DFT results

Ho3Pt2Ga9 in Immm by DFT (r2SCAN) -> abs. cross section per particle volume (small sphere in water, 400–700 nm) 12 μm²/μm³, abs. cross section per particle volume (small sphere in water, 700–1350 nm) 4.3 μm²/μm³
Ti4MnPd in P4/mmm by DFT (r2SCAN) -> abs. cross section per particle volume (small sphere in water, 400–700 nm) 15 μm²/μm³, abs. cross section per particle volume (small sphere in water, 700–1350 nm) 4.5 μm²/μm³